At the Boltzmann equation in PET-MAD, on a structure that the potential relaxed and DFT didn't level, CaCo2RuSb4TaTiV (space group R3m) (temperature: 300) shows an average phonon thermal conductivity at room temperature from Boltzmann transport with an ML potential of 5.07 W/(m·K), a κph at room temperature along the most thermally conductive direction, from the BTE using a machine learning potential (MLP) of 6.50 W/(m·K), a lowest principal lattice thermal conductivity (LTC) at room temperature from a phonon BTE calculation with a machine learning potential (MLP) of 2.20 W/(m·K), a lattice thermal conductivity anisotropy ratio κ_max/κ_min at room temperature (BTE, machine-learned potential) of 2.95, a direction-averaged LTC in the isotopically pure limit at room temperature (MLP-based phonon BTE) of 5.11 W/(m·K) and an avg. phonon linewidth/frequency (300 K, BTE, ML potential) of 0.88 %.
According to r2SCAN, Mo2S6Ta (space group Cmcm) has an ω_log of 21.9 meV, a r2SCAN London penetration depth λL in the clean limit of 106 nm, a clean-limit coherence length (r2SCAN) of 322 nm, a Fermi-surface variation of the superconducting energy gap Δ calculated with r2SCAN of 47 % and a λ⟨ω²⟩ (r2SCAN) of 310 meV².